First-principles data

Task: estimate the DFT-HSE06 result for a Si atom occupying an In lattice site (Si_In) (4-fold site) in TlSe-type indium monotelluride (6.25% Si-doped) (remark: doubtful).
Answer: calculated electronic gap between occupied and empty levels 0.000 eV

Task: estimate the DFT (LDA) result for a Br atom occupying a Te lattice site (Br_Te) (next to 6 Sn) in PbSnSeTe (R-3m) (1 out of 8).
Answer: calculated electronic gap between occupied and empty levels 0.000 eV

Task: estimate the DFT-PBEsol result for an Al atom occupying a Ge lattice site (Al_Ge) (site 3 of 3) in SnGe3SeTe3 (Cm) (1 out of 18).
Answer: calculated electronic gap between occupied and empty levels 0.000 eV

Q: What does DFT-HSE06 give for a Ge atom occupying an In lattice site (Ge_In) (site 3 of 6) in In6GaP3As4 (R3m) (16.7% Ge-doped)?
A: The calculated electronic gap between occupied and empty levels is 0.000 eV.

Q: What does DD-RSH-CAM give for a B atom occupying a Ge lattice site (B_Ge) (site 2 of 3) in SnGe3Te4 (Pm) (1 out of 12) (remark: doubtful)?
A: The calculated electronic gap between occupied and empty levels is 0.073 eV.

Q: What does DFT-PBEsol give for a neutral In vacancy defect (Vac_In) (site 2 of 7) in In7GaP5As3 (P3m1) (supercell of 48 atoms)?
A: The calculated electronic gap between occupied and empty levels is 0.000 eV.

Q: What does DFT-HSE06 give for Pb substituting for Y (site 2 of 2) in YInO3 (P63cm) (1 in 6)?
A: The calculated electronic gap between occupied and empty levels is 0.795 eV, the total spin magnetic moment of the cell is 0.999 Bohr magnetons and the largest atomic spin magnetic moment is 0.282 Bohr magnetons.

Q: What does SOGGA give for In5GaP3As3 (Cm)?
A: The calculated electronic gap between occupied and empty levels is 0.102 eV.

Task: estimate the r2SCAN+rVV10 result for a P atom occupying a S lattice site (P_S) (next to 3 Mo) in WMoSTe3 (P3m1) (1 out of 6).
Answer: calculated electronic gap between occupied and empty levels 0.000 eV

Q: What does DFT-HSE06 give for a Br atom occupying a Po lattice site (Br_Po) in HgAl2Po4 (I-4) (1 out of 20)?
A: The calculated electronic gap between occupied and empty levels is 0.000 eV.

Task: estimate the r2SCAN+rVV10 result for a neutral Te vacancy (site 2 of 2) in WMoS2Te2 (P-3m1) (48-atom cell).
Answer: calculated electronic gap between occupied and empty levels 0.000 eV

Task: estimate the DFT (LDA) result for a Ge atom occupying a Ga lattice site (Ge_Ga) (site 3 of 4) in Ga2TeSe (P-1) (1 out of 16).
Answer: calculated electronic gap between occupied and empty levels 0.000 eV

Task: estimate the DFT-PBEsol result for Si substituting for Se in wurtzite CdSe (P63mc) (1 in 18).
Answer: calculated electronic gap between occupied and empty levels 0.000 eV

Q: What does DFT-PBEsol give for a neutral Li interstitial in Li2AgBiCl6 (R3) (30-atom cell)?
A: The calculated electronic gap between occupied and empty levels is 0.515 eV.

Q: What does r2SCAN+D3(BJ)-ATM give for Sc2GeSe4 (R3m)?
A: The calculated electronic gap between occupied and empty levels is 0.132 eV.

Q: What does DFT (LDA) give for a neutral Si vacancy defect (Vac_Si) (site 3 of 5) in Ge11Si5 (Cm) (supercell of 48 atoms)?
A: The calculated electronic gap between occupied and empty levels is 0.000 eV.

Q: What does DD-r2SCANH give for a neutral P vacancy defect (Vac_P) (next to 3 Al and 1 Ga) in InGa2Al3P6 (P3m1) (supercell of 48 atoms)?
A: The calculated electronic gap between occupied and empty levels is 0.000 eV.

Q: What does rVV10 give for BiSb5Se6Te3 (P1)?
A: The calculated electronic gap between occupied and empty levels is 0.183 eV.

Task: estimate the B3LYP result for a neutral Pb-on-S antisite defect (Pb_S) (next to 6 Pb) in PbSnS2 (R-3m) (supercell of 32 atoms) (remark: doubtful: the moment doesn't fit the electron count, so bands are partly filled on this k-mesh).
Answer: calculated electronic gap between occupied and empty levels 0.000 eV, total spin magnetic moment of the cell 1 Bohr magnetons and largest atomic spin magnetic moment 0.208 Bohr magnetons

Q: What does DFT-PBEsol give for a Sn atom occupying a vanadium lattice site (Sn_V) (7-fold site) in NiV2O6 (nickel metavanadate) (Amm2) (1 out of 8) (remark: doubtful: the moment doesn't fit the electron count, so bands are partly filled on this k-mesh)?
A: The calculated electronic gap between occupied and empty levels is 0.000 eV.

Task: estimate the HSE06+D3(BJ) result for a neutral Au-on-S antisite defect (Au_S) (site 3 of 4) in AuAsS4 (P-1) (supercell of 36 atoms).
Answer: calculated electronic gap between occupied and empty levels 0.843 eV, total spin magnetic moment of the cell 1 Bohr magnetons and largest atomic spin magnetic moment 0.224 Bohr magnetons

Task: estimate the HISS result for O substituting for F (site 1 of 3) in CaPdF5 (C2/c) (10% O).
Answer: calculated electronic gap between occupied and empty levels 3.035 eV, total spin magnetic moment of the cell 1 Bohr magnetons and largest atomic spin magnetic moment 0.696 Bohr magnetons

Q: What does DD-r2SCANH give for a Pb atom occupying an Al lattice site (Pb_Al) in AgZn2AlO4 (I-42m) (1 out of 4)?
A: The calculated electronic gap between occupied and empty levels is 0.923 eV, the total spin magnetic moment of the cell is 1 Bohr magnetons and the largest atomic spin magnetic moment is 0.160 Bohr magnetons.

Task: estimate the DFT-PBEsol result for an Er atom occupying an Y lattice site (Er_Y) in A-type yttria (1 out of 12).
Answer: calculated electronic gap between occupied and empty levels 0.771 eV

Q: What does LDA (VWN) give for Ta3S5 (P1)?
A: The calculated electronic gap between occupied and empty levels is 0.000 eV.

Task: estimate the optB86b-vdW result for Ga2PSb (P1).
Answer: calculated electronic gap between occupied and empty levels 0.047 eV

Q: What does DFT-HSE06 give for NaMg15C24 (Cm)?
A: The calculated electronic gap between occupied and empty levels is 0.000 eV.

Q: What does DD-r2SCANH give for a neutral Al vacancy defect (Vac_Al) (site 5 of 6) in Al2O3 (aluminum oxide) (Pm) (supercell of 30 atoms)?
A: The calculated electronic gap between occupied and empty levels is 4.104 eV, the total spin magnetic moment of the cell is 3 Bohr magnetons and the largest atomic spin magnetic moment is 0.810 Bohr magnetons.

Task: estimate the DFT-HSE06 result for Y substituting for Ba in monoclinic BaBiO3 (C2/m) (1 in 6).
Answer: calculated electronic gap between occupied and empty levels 0.000 eV

Q: What does DFT-HSE06 give for a P atom occupying a S lattice site (P_S) (next to 4 Zn) in Cd2Zn3S5 (Cm) (1 out of 15)?
A: The calculated electronic gap between occupied and empty levels is 0.000 eV.

Q: What does DFT-HSE06 give for a Si atom occupying a Bi lattice site (Si_Bi) (site 2 of 3) in nevskite (bismuth monoselenide) (16.7% Si-doped)?
A: The calculated electronic gap between occupied and empty levels is 0.000 eV.

Q: What does r2SCAN+rVV10 give for Ga6PSb5 (P3m1)?
A: The calculated electronic gap between occupied and empty levels is 0.000 eV.